| Formula | Case | Method | Remark | Mean In ECoN | Average bond length d$_{avg}$ at the In site [Å] | Average Bader effective charge of In [e] | In–In nearest-neighbour separation [Å] | Smallest separation between indium and a vacant oxygen site [Å] | Mean bond-vector change far from the dopant atoms [Å] |
|---|---|---|---|---|---|---|---|---|---|
| isolated slab with 6 metal-atom layers built from bulk ferroelectric Pca21 Hf$_{0.5}$Zr$_{0.5}$O$_2$ in the (100) orientation | polarization along c, layer-ordered Hf/Zr, 1×2 surface cell, clean faces, 2 In on Hf sites and 1 O vacancy per 51 Å², dopants in the surface cation layer on the side whose vacuum level was lower in the undoped film | r2SCAN+rVV10 | not checked against measurements; the doped film is only metastable | 4.25 | 2.064 | 1.88 | 3.62 | 2.45 | 0.01 |